Calculated properties

RPBE//rev-vdW-DF2 gives chlorine loss from adsorbed SiH2Cl2 (SiH2Cl2* → SiH2Cl* + Cl*) on the Si-terminated C54-TiSi2(111) slab carrying 1.7 preadsorbed C6H6/nm² (1.82 nm² cell) (remark: it may split as it lands; the saddle has no imaginary mode on a rigid slab; the reactant is unbound in this method, so this means little) an ETS − EIS, with the adsorbed reactant as initial state of 0.22 eV.
rev-vdW-DF2 gives the reaction N2H4* → NH2NH* + H* on Ru(0001) precovered with 2.9 tmm per nm² (1.02 nm² cell, tmm: trimethylenemethane) (remark: this method missed its lab check on clean surfaces' barriers) an ETS − EIS, with the adsorbed reactant as initial state of 0.72 eV, an activation barrier for the back reaction starting from separately adsorbed products of 1.35 eV and a coverage-induced shift of the transition-state energy from its clean-surface value, both relative to the gas phase of 0.94 eV.
rev-vdW-DF2 gives the reaction cyclo[CCH2CH2CHCHCH2CH2CH]* → cyclo[CCH2CH2CHCHCH2CHCH]* + H* on Rh(100) (remark: this method missed its lab check) an ETS − EIS, with the adsorbed reactant as initial state of 0.08 eV.
rev-vdW-DF2 predicts that the reaction MoO2(acac)2* → MoO2(CH3C(O)CC(CH3)O)(acac)* + H* on Mo(110) precovered with 1.1 acac per nm² (1.75 nm² cell, acac: acetylacetonate) (remark: this method missed its lab check on clean surfaces' barriers; the program warned about an electronic state; the barrier may be far too high, as the path may not begin at the reactant's lowest pose; the search may have missed a lower arrangement of the layer) has an ETS − EIS, with the adsorbed reactant as initial state of 0.88 eV.